DFT results

compound	space group	system	method	remark	result
monoclinic HfO<sub>2</sub>	P2<sub>1</sub>/c, no. 14	defect pair of a Ba substitutional on Hf and a Sn substitutional on Hf, energetically preferred configuration in each charge state	hybrid DFT (HSE06)	the supercell may bias an open shell's anisotropy; not checked against measurements	change in defect formation energy at -1.5% volumetric strain under hydrostatic deformation, charge state -1, Fermi level at the VBM 374 meV; change in defect formation energy at +1.5% volumetric strain under hydrostatic deformation, charge state -1, Fermi level at the VBM -388 meV; strain-induced shift in formation energy under -2% in-plane biaxial strain on (001), q = -1, E<sub>F</sub> = E<sub>VBM</sub> 692 meV; strain-induced shift in formation energy under +2% in-plane biaxial strain on (001), q = -1, E<sub>F</sub> = E<sub>VBM</sub> -665 meV; change in defect formation energy at -1% strain under uniaxial stress along [100], charge state -1, Fermi level at the VBM 118 meV; change in defect formation energy at +1% strain under uniaxial stress along [100], charge state -1, Fermi level at the VBM -134 meV
3C-SiC	F-43m, no. 216	defect pair of a B substitutional on Si and a C-on-Si antisite, energetically preferred configuration in each charge state	hybrid DFT (HSE06)	the pair may not be bound; not checked against measurements	change in defect formation energy at -1.5% volumetric strain under hydrostatic deformation, charge state -1, Fermi level at the VBM -357 meV; change in defect formation energy at +1.5% volumetric strain under hydrostatic deformation, charge state -1, Fermi level at the VBM 343 meV; change in defect formation energy at -2% biaxial strain in the (001) plane, most favorable orientation, charge state -1, Fermi level at the VBM -734 meV; change in defect formation energy at +2% biaxial strain in the (001) plane, most favorable orientation, charge state -1, Fermi level at the VBM 447 meV; E<sub>form</sub>(ε = -1%) − E<sub>form</sub>(ε = 0), uniaxial σ ∥ [110], q = -1, E<sub>F</sub> = E<sub>V</sub>, lowest-energy orientation -240 meV; E<sub>form</sub>(ε = +1%) − E<sub>form</sub>(ε = 0), uniaxial σ ∥ [110], q = -1, E<sub>F</sub> = E<sub>V</sub>, lowest-energy orientation 118 meV
wurtzite GaN	P6<sub>3</sub>mc, no. 186	defect pair of an As substitutional on N and a Ca substitutional on Ga, energetically preferred configuration in each charge state	hybrid DFT (HSE06)	not checked against measurements	change in defect formation energy at -1.5% volumetric strain under hydrostatic deformation, charge state +1, Fermi level at the VBM 486 meV; change in defect formation energy at +1.5% volumetric strain under hydrostatic deformation, charge state +1, Fermi level at the VBM -487 meV; strain-induced shift in formation energy under -2% in-plane biaxial strain on (001), q = +1, E<sub>F</sub> = E<sub>VBM</sub> 888 meV; E<sub>form</sub>(ε = -1%) − E<sub>form</sub>(ε = 0), uniaxial σ ∥ [100], q = +1, E<sub>F</sub> = E<sub>V</sub>, lowest-energy orientation 64 meV; E<sub>form</sub>(ε = +1%) − E<sub>form</sub>(ε = 0), uniaxial σ ∥ [100], q = +1, E<sub>F</sub> = E<sub>V</sub>, lowest-energy orientation -226 meV